DFT results

r²SCAN+rVV10 with PBEsol's Born charges and ε∞ predicts that perovskite SrTiO3 with 4 Ba for Sr in 8 formula units (one quasi-random cell, (001) film at -1% biaxial strain, space group P42mc, pseudocubic axes a ≤ b, single domain at 0 K and fixed strain) (remark: this method missed its lab check; for one orientation of the dopants; the cell is polar, so this may be a frozen ferroelectric's response; omits the quantum motion that keeps real SrTiO3 non-polar) has a through-thickness large-signal dielectric constant κ for a ±1 MV/cm field swing of 38.7, an induced out-of-plane polarisation at a field of 1 MV/cm, in the stiffer sense of 3.07 μC/cm² and an electrostatic energy density stored at 1 MV/cm in the dielectrically stiffer direction along the film normal of 1.54 J/cm³. r²SCAN+rVV10 with PBEsol's Born charges and ε∞ gives a (001) superlattice of rock-salt MgO and BeO (3 and 1 cation planes in turn, stress-free, space group P21, pseudocubic axes a ≤ b, single domain at 0 K and fixed strain) (remark: not checked against measurements; functionals give different space groups; r2SCAN+rVV10 misses the rise in permittivity seen in real (Be,Mg)O films) an effective dielectric permittivity across the layers for a field swing of ±1 MV/cm of 12.0, a change in cross-plane polarization from 0 to 1 MV/cm of 0.97 μC/cm² and a dielectric energy density under a field of 1 MV/cm applied normal to the layers of 0.48 J/cm³. DFT-LDA predicts that perovskite SrSnO3 ((001) film at -2% biaxial strain, space group P21/m, pseudocubic axes a ≤ b, single domain at 0 K and fixed strain) (remark: not checked against measurements) has a through-thickness large-signal dielectric constant κ for a ±1 MV/cm field swing of 17.0, an out-of-plane ΔP at 1 MV/cm of 1.41 μC/cm² and an out-of-plane energy storage density at 1 MV/cm of 0.70 J/cm³. DFT (PBEsol) gives SrTiO3 with the perovskite structure ((001) film, -3% epitaxial strain, I4cm phase, pseudocubic a ≤ b, monodomain, at constant strain and T = 0 K) (remark: the same calculation in r2SCAN+rVV10 missed its lab check; the cell is polar, so this may be a frozen ferroelectric's response; omits the quantum motion that keeps real SrTiO3 non-polar) a through-thickness large-signal dielectric constant κ for a ±1 MV/cm field swing of 36.8, an induced out-of-plane polarisation at a field of 1 MV/cm, in the stiffer sense of 2.98 μC/cm² and an electrostatic energy density stored at 1 MV/cm in the dielectrically stiffer direction along the film normal of 1.47 J/cm³. r²SCAN+rVV10 with PBEsol's Born charges and ε∞ predicts that LaAlO3 with the perovskite structure ((111) film biaxially strained by 0%, C2/c structure, pseudo-cubic cell with a ≤ b ≤ c, single domain, clamped at constant strain, 0 K) (remark: not checked against measurements; its symmetry isn't settled) has a through-thickness large-signal dielectric constant κ for a ±1 MV/cm field swing of 25.6, an out-of-plane ΔP at 1 MV/cm of 2.18 μC/cm² and an out-of-plane energy storage density at 1 MV/cm of 1.09 J/cm³. DFT-LDA gives anatase TiO2 ((100) film at +2% biaxial strain, space group Imma, the ideal anatase cell's axes, single domain at 0 K and fixed strain) (remark: the same calculation in r2SCAN+rVV10 missed its lab check) a through-thickness large-signal dielectric constant κ for a ±1 MV/cm field swing of 44.5, an out-of-plane ΔP at 1 MV/cm of 3.85 μC/cm² and an out-of-plane energy storage density at 1 MV/cm of 1.92 J/cm³. DFT-LDA predicts that rutile TiO2 with 1 Si for Ti in 8 formula units ((001) film at 0% biaxial strain, space group C2/m, the ideal rutile cell's axes a ≤ b, single domain at 0 K and fixed strain) (remark: the same calculation in r2SCAN+rVV10 missed its lab check; undoped rutile TiO2 comes out much too soft) has a through-thickness large-signal dielectric constant κ for a ±1 MV/cm field swing of 118, an out-of-plane ΔP at 1 MV/cm of 10.37 μC/cm² and an out-of-plane energy storage density at 1 MV/cm of 5.08 J/cm³. r²SCAN+rVV10 with PBEsol's Born charges and ε∞ predicts that NaCl-type MgO with 4 Be substituted for Mg per 16 formula units (one quasi-random cell, (111) film at -2% biaxial strain, space group P1, pseudocubic axes a ≤ b ≤ c, single domain at 0 K and fixed strain) (remark: not checked against measurements; for one orientation of the dopants; r2SCAN+rVV10 misses the rise in permittivity seen in real (Be,Mg)O films) has a through-thickness large-signal dielectric constant κ for a ±1 MV/cm field swing of 9.92, an induced out-of-plane polarisation at a field of 1 MV/cm, in the stiffer sense of 0.79 μC/cm² and an electrostatic energy density stored at 1 MV/cm in the dielectrically stiffer direction along the film normal of 0.39 J/cm³. DFT-LDA predicts that perovskite SrTiO3:Hf (6 Hf_Ti per 8 f.u.) (single stress-free SQS, space group P21, pseudocubic axes a ≤ b ≤ c, single-domain response at 0 K and constant strain) (remark: not checked against measurements; the cell is polar, so this may be a frozen ferroelectric's response; omits the quantum motion that keeps real SrTiO3 non-polar) has a secant permittivity along a between ±1 MV/cm of 43.5, a polarization change ΔP along a under an applied field of 1 MV/cm of 3.76 μC/cm² and a capacitive energy density at an a-axis electric field of 1 MV/cm of 1.87 J/cm³. DFT (PBEsol) predicts that rutile TiO2 with 1 Ti replaced by Al and 1 by Ta in a supercell of 8 formula units (lowest-energy arrangement considered, -2% biaxial epitaxial strain, (110) film, space group Cm, ideal rutile axes ordered a ≤ b, single-domain state at 0 K with strain held fixed) (remark: the same calculation in r2SCAN+rVV10 missed its lab check; for one orientation of the dopants; the cell is polar, so this may be a frozen ferroelectric's response; undoped rutile TiO2 comes out much too soft) has a through-thickness large-signal dielectric constant κ for a ±1 MV/cm field swing of 95.6, an induced out-of-plane polarisation at a field of 1 MV/cm, in the stiffer sense of 7.85 μC/cm² and an electrostatic energy density stored at 1 MV/cm in the dielectrically stiffer direction along the film normal of 3.89 J/cm³. DFT (PBEsol) gives anatase TiO2 co-doped with 1 Al on Ti and 1 F on O sites per 16 formula units (lowest arrangement found, stress-free, space group Pm, the ideal anatase cell's axes a ≤ b, single domain at 0 K and fixed strain) (remark: the same calculation in r2SCAN+rVV10 missed its lab check) an effective dielectric constant along the b axis over a ±1 MV/cm field range of 55.1, a field-induced polarization along b at 1 MV/cm of 4.79 μC/cm² and a dielectric energy density at an applied field of 1 MV/cm in the b direction of 2.38 J/cm³. r²SCAN+rVV10 with PBEsol's Born charges and ε∞ predicts that perovskite BaTiO3 with 1 Hf for Ti in 8 formula units (stress-free, space group R3m, pseudocubic axes a ≤ b ≤ c, single domain at 0 K and fixed strain) (remark: this method missed its lab check; the cell is polar, so this may be a frozen ferroelectric's response) has a ΔD/(ε0 ΔE) along c between E = ±1 MV/cm of 42.0, an induced polarization P_ind at E = 1 MV/cm (along c, stiffer polarity) of 3.24 μC/cm², a dielectric energy density at 1 MV/cm along the stiffer of the ±c directions of 1.58 J/cm³, an electric polarisation induced by a 1 MV/cm field in the more polarisable sense of the c axis of 4.01 μC/cm² and a capacitive energy density at a c-axis field of 1 MV/cm (dielectrically softer polarity) of 2.10 J/cm³. r²SCAN+rVV10 with PBEsol's Born charges and ε∞ gives perovskite-phase SrTiO3 with 1 bismuth and 1 lithium co-substituted for strontium in every 4 formula units (most stable configuration found, fully relaxed, Pm symmetry, pseudocubic a ≤ b ≤ c, clamped single-domain values at 0 K) (remark: this method missed its lab check; the cell is polar, so this may be a frozen ferroelectric's response; omits the quantum motion that keeps real SrTiO3 non-polar) an effective dielectric constant along the b axis over a ±1 MV/cm field range of 80.6, a field-induced polarization along b at 1 MV/cm of 7.05 μC/cm² and a dielectric energy density at an applied field of 1 MV/cm in the b direction of 3.57 J/cm³. DFT (PBEsol) gives Ge-substituted anatase TiO2 (5 Ge on Ti sites per 8 formula units) (SG P2, 1 SQS cell, unstressed, ideal-anatase axes a ≤ b, 1 domain, 0 K, const. strain) (remark: the same calculation in r2SCAN+rVV10 missed its lab check) an effective dielectric constant along the b axis over a ±1 MV/cm field range of 19.5, a field-induced polarization along b at 1 MV/cm of 1.64 μC/cm² and a dielectric energy density at an applied field of 1 MV/cm in the b direction of 0.82 J/cm³. DFT-LDA gives anatase TiO2 with 1 Er for Ti and 1 F for O in 8 formula units (lowest arrangement found, stress-free, space group Cm, the ideal anatase cell's axes a ≤ b, single domain at 0 K and fixed strain) (remark: the same calculation in r2SCAN+rVV10 missed its lab check; functionals disagree on whether it's polar; the cell is polar, so this may be a frozen ferroelectric's response) an effective dielectric constant along the b axis over a ±1 MV/cm field range of 78.2, a field-induced polarization along b at 1 MV/cm of 6.83 μC/cm² and a dielectric energy density at an applied field of 1 MV/cm in the b direction of 3.24 J/cm³. DFT (PBEsol) predicts that lanthanum-doped TiO2 anatase (2 La in place of titanium and 1 vacant oxygen site in 8 formula units) (lowest-energy configuration found, relaxed to zero stress, space group P1, parent anatase axes with a ≤ b, single domain at 0 K and constant strain) (remark: the same calculation in r2SCAN+rVV10 missed its lab check; the anatase cell is probably only metastable; the anatase cell is partly reconstructed) has a secant permittivity along a between ±1 MV/cm of 27.3, an induced polarization along the a axis at 1 MV/cm for the stiffer field polarity of 2.29 μC/cm², a capacitive energy density at an a-axis electric field of 1 MV/cm with the stiffer polarity of 1.13 J/cm³, an induced polarization along the a axis at 1 MV/cm for the softer field polarity of 2.38 μC/cm² and an energy stored per unit volume at 1 MV/cm along a, in the more easily polarised sense of 1.19 J/cm³.